Q: What does DFT (r2SCAN) give for Yb-doped polar orthorhombic HfO2 (Pca2₁) with Yb on 12.5% of cation sites and charge-compensating vacancies on 3.12% of O sites (stress-free, one quasi-random Hf28Yb4O62 cell) (remark: not checked against measurements)?
A: The a lattice parameter is 5.251 Å, the b is 5.060 Å and the unit-cell parameter c is 5.112 Å.

Task: estimate the PBE0-D3(BJ)//ωB97X-D3(BJ) result for cleavage of the TaHCl–H bond in gas-phase TaH2Cl (remark: not checked against measurements; a ground state's spin is unsure).
Answer: dissociation energy at 0 K 3.12 eV